Simulation summary

| compound | space group | case | method | remark | result |
|---|---|---|---|---|---|
| Al4Pt6CaSr | P6/mmm | - | PBEsol | doubtful | D(E) averaged from about 0.4 eV below to about 0.4 eV above E_F 0.266 states/eV per atom |
| MnW3Co8 | P-4m2 | - | SevenNet-l3i5 (machine-learned potential) | without LO-TO splitting | highest Γ-point phonon frequency 412 cm⁻¹ |
| Pd3ZnO6 | Cmmm | -0.5% uniaxial strain along [010] | HSE06 | - | cell length a 7.106 Å; b 9.836 Å; c-axis length 3.094 Å; ρ 7.382 g cm⁻³; mean nearest-neighbour distance 1.986 Å; smallest first-neighbour distance of oxygen 1.943 Å |
| MgAgPS2O2 | C2 | - | r2SCAN | - | conduction-band effective mass 0.39 m_e |
| PdNi5 | C2/m | spins ferromagnetic | SOGGA | - | D(E) averaged from about 0.4 eV below to about 0.4 eV above E_F 1.514 states/eV per atom; spin polarisation in the vicinity of the Fermi level -64.70 %; maximum atom-resolved spin moment 0.675 μ_B |
| TiIr | Pm-3m | - | PBEsol+DMFT | - | maximum PM-phase persistent d-shell moment 0.191 μ_B; largest equal-time local magnetic moment of any d shell 1.585 μ_B; mass enhancement factor 1.113 |
| Fe2RuCr | P4/mmm | - | PBEsol+DMFT | - | calculated bandgap 0.0 eV |
| MnB4 | Pnnm | (100) plane strained biaxially by +3% | PBEsol | doubtful | strain energy 27.33 meV per atom |